First-principles data

Compound & System & Functional & Remark & Reaction energy per molecule relative to the uncoated surface and gas-phase molecules (negative = favorable) [eV] \\
\hline
bare Al(111) & ordered monolayer of the phosphonic acid C12H27O3P (R-PO(OH)2 → RPO3H* + ½ H2, R = dodecyl), 3.63 molecules per nm², 1 per cell & optB88-vdW on rev-vdW-DF2 geometries & not checked against measurements; a thicker slab binds a little more weakly & -4.02 \\
bare GaN(10-10) & ordered monolayer of the alcohol C18H38O (R-OH → RO* + H*, R = octadecyl, H* on a surface anion), 2.43 molecules per nm², 2 per cell & optB88-vdW on rev-vdW-DF2 geometries & not checked against measurements & -4.43 \\